Computed values

We ran PET-MAD-S 1.6 (machine-learned potential) on cubic GaCu3 [No. 221] and found that its mean atomic volume is 12.1 Å³/atom. When tetragonal TlMgRbF4 [No. 107] ((001) plane strained biaxially by -2.4%) is calculated with r2SCAN, the ε_s is 12.1. When Au2Al2SSe3 [C2] is calculated with r2SCAN, the mean atomic volume is 23.6 Å³/atom. We ran r2SCAN on cubic ZnIn2MgF6 [No. 225] and found that its lowest zone-center optical phonon frequency (negative if imaginary) is 34.49 1/cm, its average high-frequency dielectric constant is 3.656, its static refractive index n(0) averaged over directions is 1.912 and its birefringence (n_e − n_o) is 0.000.